First-principles data

Compound & Symmetry & Theory & Second-order elastic constant C$_{44}$ [GPa] \\
\hline
NbTe4 & P4/mcc & PET-OMAD-S (machine-learned potential) & 21.22 \\